DFT results

| compound | space group | case | method | remark | result |
|---|---|---|---|---|---|
| m-HfO2 (011) slab in vacuum (P21/c, 8 cation layers) | - | with 1 NH3 taken up on each face per 37 Å² cell | r2SCAN+rVV10 | not checked against measurements | mean bond length in cation plane 1 from each surface, averaged over both sides 2.087 Å; mean bond length in cation plane 2 from each surface, averaged over both sides 2.126 Å; mean bond length in cation plane 3 from each surface, averaged over both sides 2.122 Å; mean bond length in cation plane 4 from each surface, averaged over both sides 2.123 Å |
| a-TiO2 slab with 4.1 surface OH per nm² | - | reaction MoCl5 → MoCl4* + Cl* at a full inhibitor layer of bis(dimethylamino)dimethylsilane (bound by SiMe2(NMe2)2 + H* → SiC4H12N* + C2H7N; 2.0 per nm²), 1.46 nm² cell, gas at 10 Pa | transition-state theory on HSE06-D3(BJ)//r2SCAN+rVV10 | not checked against measurements; in the adsorbed product the ligand only bridges to the surface; its electronic state is in doubt; one patch of a glass that a learned potential made; the adsorbed precursor is ionized, so this holds only at about one per cell; the product can fall back, so it assumes a further step that takes 1 s; with estimated vibrations | log10 of the net rate per site in s⁻¹ at 250 °C, ignoring competing reactions -7.1; log10 of the net rate per site in s⁻¹ at 400 °C, ignoring competing reactions -8.6; log10 of the net rate per site in s⁻¹ at 550 °C, ignoring competing reactions -9.6 |
| 180° domain wall on the (11-20) plane in wurtzite AlN | - | the armchair inversion boundary, at +5% biaxial strain across the polar axis | HSE06 on r2SCAN+rVV10 geometries | not checked against measurements; small changes of the gap are unreliable | calculated bandgap (of a single domain, on the supercell's k-mesh) 4.60 eV; calculated bandgap (with the walls, on the supercell's k-mesh) 4.50 eV; valence band maximum relative to that of a single domain 0.07 eV; ΔE_CBM (vs. single domain) -0.03 eV |
| gaseous Zr(SH)2 | - | name: bis(sulfanyl)zirconium | ωB97M-V//ωB97X-D3(BJ) | not checked against measurements | anion vertical electron detachment energy (VEDE) 1.60 eV |
| otherwise H-covered Si0.5Ge0.5(001)-2×1, strained to the lattice of Si (−2.0%) | - | reaction Si2H6(g) → SiH3* + SiH3* (dissociative adsorption) at the two atoms of one dimer (bare Si and bare Si), 2.36 nm² cell | transition-state theory on ωB97M-V//r2SCAN+rVV10 | r2SCAN+rVV10 missed its lab check on barriers; a lower path may exist; one random arrangement of the alloy | log₁₀ of the first-order rate constant for reaction from the adsorbed state, in s⁻¹, at 800 °C 8.7; log₁₀ of the first-order rate constant for reaction from the adsorbed state, in s⁻¹, at 1000 °C 9.3 |
| a-In–Ga–Zn–O with cation ratio In:Ga:Zn = 2:3:1 | - | In atom (neighbours O at 2.09, 2.13, 2.15, 2.24, 2.26 and 2.31 Å; nearest metal In at 3.25 Å; 3.88 Å from the defect) at an O vacancy (charge +1; the missing O was bonded to 1 In, 1 Ga and 1 Zn; nearest metals Ga at 1.7 Å, Zn at 2.0 Å, In at 2.1 Å, In at 3.2 Å and Zn at 3.5 Å) | LAK on r2SCAN geometries | not checked against measurements; a learned potential made the glass; the isotropic part lacks core polarization; this form is never the stable one in HSE06 | ¹¹⁵In isotropic hyperfine coupling constant 49.4 MHz; A_min(¹¹⁵In) (hyperfine principal value of smallest magnitude) 47.1 MHz; second-strongest principal hyperfine coupling to the indium-115 nucleus 47.3 MHz; ¹¹⁵In hyperfine coupling tensor principal component (largest in magnitude) 53.7 MHz |
| a-Ta2O5 slab with 4.7 surface OH per nm² | - | reaction [C6H5N]H* + HfCl4 → [C6H5N]HfCl3* + HCl at a full inhibitor layer of aniline (bound by aniline + OH* → C6H6N* + H2O; 3.9 per nm²), 1.27 nm² cell, gas at 10 Pa | transition-state theory on ωB97M-V//r2SCAN+rVV10 | not checked against measurements; one patch of a glass that a learned potential made; the slab has a lower form; with estimated vibrations | log10 of the net rate per site in s⁻¹ at 150 °C, ignoring competing reactions -14.3; log10 of the net rate per site in s⁻¹ at 250 °C, ignoring competing reactions -11.7; log10 of the net rate per site in s⁻¹ at 350 °C, ignoring competing reactions -9.9 |
| Si dangling bond back-bonded to three C atoms near the Al2O3/4H-SiC(0001) interface | - | 0.9 Å into the 4H-SiC from interface 1, the Si face, (0001), of 4H-SiC against Al2O3, total charge 0, reaction: Si• + H2 → Si-H + H | RPBE | one path at one site in one model; the end was held apart, and is no minimum; a doubtful saddle; no saddle lies above both ends; the H2 is bound to the site; the same calculation in HSE06 missed its lab check | Ea,rev 0.00 eV |
| α-Al2O3 | - | H_i–Y_Al center, charge +1, C1 symmetry, atom: the defect's H, with 1 O as neighbours | DFT (r2SCAN) | - | highest single-atom vibrational wavenumber with all other atoms frozen 3163 cm-1; second-highest vibrational wavenumber from the single-atom partial Hessian (all other atoms frozen) 1214 cm-1; Einstein-oscillator wavenumber ν̃_E for one atom vibrating along its axis of smallest force constant in an otherwise rigid lattice 779 cm-1 |
| α-quartz SiO2(0001) with a geminal silanol density of 9.7 nm⁻² | - | etch step (*O)2SiF2 + PF5(g) → (*O)SiF3 + *OPF4 (PF5 breaking the Si-O back bond), 1.44 nm² cell | rev-vdW-DF2//r2SCAN+rVV10 | r2SCAN+rVV10 missed its lab check on barriers | barrier height ΔE‡ above the adsorbed pre-reaction complex 3.03 eV; saddle-point energy relative to the separated-reactant asymptote 2.67 eV; Ea,rev 0.46 eV; overall activation energy (maximum energy increase from any state to any subsequent state) 3.03 eV |
| Cu | - | diffusion of copper-site manganese via copper vacancies, path: the lowest for long-range travel | RPBE | - | migration barrier 0.63 eV |
| V_O near the a-HfO2/a-InGa3Zn2O8 interface | - | 0.2 Å into the amorphous HfO2 from interface 1, total charge +1, reaction: H in the O vacancy → the vacancy + H on a nearby anion | hybrid DFT (HSE06) | one path at one site in one model; not checked against measurements | activation energy of the forward reaction 1.03 eV; Ea,rev 0.67 eV; total-energy change from initial to final state 0.37 eV |
| hexagonal YSi2 | P6/mmm, #191 | r2SCAN structure | DFT (r2SCAN) | the lattice has imaginary phonons at 295 K in one or more functionals | vF (Fermi-surface average) 8.15 ×10⁵ m/s |
| interstitial H in amorphous InGaZnO4 of low density (5.53 g/cm³) | - | mean over sites | DD-PBE0 | a learned potential made the glass; not checked against measurements | +1/-1 charge-state transition level measured downward from the CBM (non-hydride configurations excluded at -1) -0.24 eV |
| ring cleavage of surface-bound cyclo[CCCHCHCH] to give the open-chain species CCHCHCHC* on Ru(10-11) | - | - | RPBE//rev-vdW-DF2 | not checked against measurements | reaction energy E_rxn, non-interacting separate adsorbates -0.99 eV |
| the Al adatom on Al-terminated D022 Al3Ta(101) | - | ideal cut, lowest-energy termination | RPBE | not checked against measurements; this ideal face wouldn't be stable in equilibrium | effective formation energy, measured from the perfectly stoichiometric bulk crystal at 300 °C -0.36 eV |
| TiN(001)/m-ZrO2(010)/TiN(001) stack with 5.5 extra O atoms per nm² | - | O atom (bonded to 1 Ti at 1.91 Å and 2 Zr at 2.07 to 2.14 Å; bonded to the added Ti; 4.3 Å into the monoclinic ZrO2(010) from the electrode's outer plane) at Ti on Zr's site (3.0 Å into the monoclinic ZrO2(010) from the electrode's outer plane) in a stack | LAK ΔSCF on r2SCAN geometries | atoms' shifts narrowly missed their lab check; one small model of the interface | change in the same atom's O 1s binding energy on introducing the defect 0.11 eV |
| a rearranged form of amorphous Si3N4 with NH2 and NH, after adsorbing 1.7 HF per nm² | - | 1.16 nm² cell | r2SCAN+rVV10 | a rebuilt layer, which a real surface needn't reach; one patch of a glass that a learned potential made | total number of ruptured back bonds in the cell 3 |
| gas-phase reaction SiF3(NMe2) → SiHF3 + MeN=CH2 | - | - | transition-state theory on ωB97M-V//PBE0-D3(BJ) | not checked against measurements | base-10 logarithm of the high-pressure limiting rate constant (in s⁻¹) at 200 °C -23.0; base-10 logarithm of the high-pressure limiting rate constant (in s⁻¹) at 300 °C -16.7; base-10 logarithm of the high-pressure limiting rate constant (in s⁻¹) at 400 °C -12.3 |
| gaseous ZrCl3(StBu) | - | name: (tert-butanethiolato)trichlorozirconium | PBE0-D3(BJ)//ωB97X-D3(BJ) | not checked against measurements | vertical ionization potential 9.20 eV; adiabatic ionisation potential (AIP) 8.78 eV; VEA 1.21 eV; electron affinity (adiabatic) 1.56 eV; anion vertical electron detachment energy (VEDE) 1.86 eV |
| a-In–Ga–Zn–O with cation ratio In:Ga:Zn = 1:1:2 | - | Ga atom (bonded to 4 O; 3.62 Å from the defect) at interstitial H (charge +1; as a hydroxyl; nearest metals Ga at 2.4 Å, Zn at 2.5 Å, Ga at 3.2 Å, In at 3.3 Å and In at 3.6 Å) | DFT (r2SCAN) | not checked against measurements; a learned potential made the glass; without the cell's charged background, about 0.2 eV higher per unit of positive charge; with the core hole its sign may differ | initial-state Ga 1s core-level binding energy shift relative to the Ga average in the defect-free film 0.30 eV; change in the atom's initial-state Ga 1s binding energy on introducing the defect 0.02 eV |
| polar orthorhombic (Pca21) Hf0.5Zr0.5O2 with Al on 12.5% of the cation sites and F on 6.25% of the anion sites | - | stress-free, one quasi-random Hf14Zr14Al4O60F4 cell, uniform polarization reversal with oxygen crossing the cation planes, through Pbcm | DFT (r2SCAN) | not checked against measurements; a more distorted form of the stress-free polar phase is lower | ferroelectric switching barrier 167.8 meV per formula unit; energy of the switched state relative to the initial state, with the dopant sites unchanged 18.1 meV per formula unit; c-axis spontaneous polarization, half the polarization change on switching 83.3 μC/cm2 |
| NiCl2(10-14) surface | - | reaction Ni* + 2 Cl* + PF3(g) → Ni vacancy + NiCl2(PF3)(g) at a top Ni atom (originally bonded to 5 Cl), 1.44 nm² cell | RPBE//r2SCAN+rVV10 | not checked against measurements; another spin state is close in energy | ΔE_overall per atom removed 1.01 eV |
| gas-phase DEA channel C3H6 + e⁻ → C2H3⁻ + CH3 | - | parent molecule: propene | B2GP-PLYP-D3(BJ)//ωB97X-D3(BJ) | not checked against measurements | reaction threshold energy from thermochemistry at 0 K 3.64 eV |